Calculated properties

Crystal; Space group; System; Theory; Mean ratio of phonon linewidth to phonon frequency at 300 K from the Boltzmann equation with MLIP force constants [%]; Wave-like tunneling fraction of κL at 300 K from the Boltzmann transport equation with a machine learning potential [%]; MLIP-BTE ratio of four-phonon to total scattering for heat-conducting modes at T = 300 K [%]; Phonon mean free path at 50% cumulative lattice thermal conductivity at 300 K (BTE, machine-learning potential) [nm]
orthorhombic Rb6Cu3MnTa2Se4S8; #70; temperature: 300; Boltzmann equation in PET-OMat, on a structure that the potential relaxed and DFT didn't; 6.60; 48.45; 15.9; 6.4